LiCu2TaSe4 (P-42m), As substituting for Se, 1 in 16 by mBEEF => total spin magnetic moment of the cell 1 μB, largest single-site spin moment (m$_{max}$) 0.209 μB
TaP2 (P-1) by r²SCAN => calculated band gap 0.00 eV
In4NPAs2 (P-42m), S substituting for As, 1 in 8 by r²SCAN+SOC => ΔE$_{sub}$ -0.91 eV
Bi$_2$Si$_3$O$_9$ (P6$_3$/m), Hg substitutional on Bi (Hg$_{\mathrm{Bi}}$), 1 of 4 replaced by rev-vdW-DF2 => calculated widest band gap in the vicinity of the Fermi level 2.573 eV, calculated gap between the highest occupied and lowest unoccupied levels 0.000 eV
Pd7Ag (Fm-3m) by mBEEF => density of electronic states g(E) within roughly 0.4 eV on either side of the Fermi level 1.306 states/eV per atom
Ca$_4$Ga$_2$Al (R$\bar{3}$m), (10$\bar{1}$1) face, slab thickness = 13.1 Å by LDA => work function Φ 3.14 eV
BaReF6 (R-3m), (11-20) surface, 11.2 Å film by r²SCAN+rVV10 => electron affinity χ 3.76 eV
Fe$_5$Sn (C2/m), (110) face, slab thickness = 14.2 Å by HSE12s => calculated band gap 0.00 eV
Sr$_2$ZrAlO$_6$ (Fm$\bar{3}$m), Ti substitutional on Zr (Ti$_{\mathrm{Zr}}$), 1 of 4 replaced by HSEsol (remark: doubtful) => total spin magnetic moment of the cell 4 μB
Y3Ir2In4 (P-6) by MS-B86bl => density of electronic states g(E) within roughly 0.4 eV on either side of the Fermi level 0.564 states/eV per atom
Mg$_3$Zn$_3$S$_5$Se (Cm), (010) face, slab thickness = 17.7 Å by r²SCAN => γ$_{surf}$ 0.61 J/m²
Be$_3$ZnTe$_4$ (P$\bar{4}$3m), Ga substitutional on Be (Ga$_{\mathrm{Be}}$), 1 of 12 replaced by DD-r²SCANH => calculated widest band gap in the vicinity of the Fermi level 1.654 eV, calculated gap between the highest occupied and lowest unoccupied levels 0.000 eV
ScCuSeS (Cm) by LDA => hole effective mass (harmonic mean over directions) 0.386 m0
In2ZrSe3 (P21/m), S substituting for Se (3-fold site), 1 in 12 by optB88-vdW => ΔE$_{sub}$ -0.57 eV
Hf$_2$TiS$_3$Se$_3$ (R3) by TASK => energy at which optical absorption first reaches 10 per micrometre 1.587 eV, spectral reflectance at 589 nm 35.39 %, n at 589 nm 3.691, extinction coefficient κ (λ = 589 nm) 0.919, n at 193 nm 2.006, extinction coefficient κ (λ = 193 nm) 1.430
HfNi$_6$Sn (P4/mmm), Ga substitutional on Sn (Ga$_{\mathrm{Sn}}$), 1 of 4 replaced by AM05 (remark: doubtful: the average over energy may be far from the value at the Fermi level itself, and can even change the other way) => density of electronic states g(E) within roughly 0.4 eV on either side of the Fermi level 0.650 states/eV per atom
AuGaS$_2$ (R$\bar{3}$m), (11$\bar{2}$0) face, slab thickness = 3.6 Å by r²SCAN => ionization energy 6.38 eV
Mg$_3$AlB$_8$ (P6/mmm) by mBEEF => density of electronic states g(E) within roughly 0.4 eV on either side of the Fermi level 0.170 states/eV per atom
Al$_5$P$_4$Sb (Cm), (010) face, slab thickness = 7.9 Å by PBEsol => ionization energy 5.51 eV
Ru$_4$Pd$_2$Ni$_2$Si$_5$Ge$_3$ (Cm) by HSE12 => average volume per atom 13.7 A^3/atom
Ca$_3$PdGa$_3$Ge$_2$ (P$\bar{6}$2m), (10$\bar{1}$0) face, slab thickness = 17.9 Å by r²SCAN => mean nearest-neighbour (NN) spacing 2.766 Å, vertical distance between the film's topmost and bottommost nuclei 17.05 Å, closest atom–atom distance 2.638 Å
Mo2Ir5Pt (Amm2) by HSE06 => density of electronic states g(E) within roughly 0.4 eV on either side of the Fermi level 0.527 states/eV per atom
Ba$_5$P$_4$ (Cmce), (001) face, slab thickness = 4.2 Å by r²SCAN => ionization energy 1.79 eV
SrPd2Al (Pmmn), (100) surface, 8.6 Å film by PBEsol => density of electronic states g(E) within roughly 0.2 eV on either side of the Fermi level 0.436 states/eV per atom